Computed values

Compound	Functional	Modulus of the imaginary harmonic frequency of the transition structure [1/cm]	Internuclear distance of the partially broken F-H bond in the activated complex [Å]	Internuclear distance of the partially broken Si-N bond in the activated complex [Å]	N···H separation in the TS structure for the nascent bond [Å]	Si···F separation in the TS structure for the nascent bond [Å]
gas-phase reaction SiMe3(NEt2) + HF → SiMe3F + HNEt2	PBE0-D3(BJ)	237	1.404	1.886	1.091	2.276